We ran r2SCAN+rVV10 shifted to the HSE06 gap on Ag2GeMnTe4 (Pmn21, orthorhombic) and found that its direct optical absorption onset E_onset at 10 μm⁻¹ is 1.96 eV.

When C2K2Pt (P-3m1, trigonal) is calculated with r2SCAN shifted to the HSE06 gap + SOC, the direct optical absorption onset E_onset at 10 μm⁻¹ is 1.79 eV and the α_direct at λ = 589 nm is 19 per μm.